DFT results

formula	space group	system	method	result
SnGeSb4Te8	C2/m	sheet, 2 layers	r2SCAN meta-GGA	ionization energy 4.70 eV
CsAgF3	C2/m	Ni substituting for Ag, 1 in 6	DFT (PBEsol)	DOS within ~0.4 eV of E_F 0.236 states/eV per atom
SiTa₂	I4/mcm, #140	Fe_Si, sublattice concentration 1/8	r2SCAN meta-GGA	DOS within ~0.4 eV of E_F 0.541 states/eV per atom
Mo4RuRh7Co4	Fmm2	-	PET-OMat-S (machine-learned potential)	transverse sound velocity v_t of the polycrystalline aggregate 3.438 km s⁻¹; Debye characteristic temperature from elastic data 478.6 K